Task: estimate the LDA result for monoclinic HfZrS₂Se₂ [Pm].
Answer: average volume per atom 21.9 Å^3/atom